Calculated properties

[r2SCAN on HSE06 geometries] 4H-silicon carbide, vanadium at the Si position, 4H polytype, charge -1, spin 1, on the quasi-cubic site of Si, about C3v symmetry, nucleus: Si with 4 C at 1.85 to 1.91 Å, 3.05 Å from the atom with the most spin, mean of 3 alike (remark: the isotropic part lacks core polarization): Fermi-contact hyperfine coupling a for silicon-29 = -20.1 MHz, ²⁹Si dipolar hyperfine coupling T (A∥ = a_iso + 2T) = -0.84 MHz
[r2SCAN on HSE06 geometries] silicon (Si), Pt_Si-Zn_Si associate, charge -1, spin 1/2, about Cs symmetry, nucleus: Si with 4 Si at 2.35 to 2.36 Å, 5.9 Å from the atom with the most spin, mean of 2 alike (remark: sensitive to the k-mesh; the isotropic part lacks core polarization): Fermi-contact hyperfine coupling a for silicon-29 = -28.4 MHz, ²⁹Si dipolar hyperfine coupling T (A∥ = a_iso + 2T) = -3.59 MHz
[PBEsol on HSE06 geometries] low quartz (silica), point defect Re_Si, charge +2, spin 1/2, about C2 symmetry, nucleus: Si with 4 O at 1.58 to 1.72 Å, 3.27 Å from the atom with the most spin, mean of 2 alike (remark: the isotropic part lacks core polarization): Fermi-contact hyperfine coupling a for silicon-29 = -13.1 MHz, ²⁹Si dipolar hyperfine coupling T (A∥ = a_iso + 2T) = -1.58 MHz